Computed values

- Hf₂Co₃Ni₄ in C2/m, monoclinic, (010) biaxial strain, ε = -2.4%: OFR2 computed bandgap 0.0 eV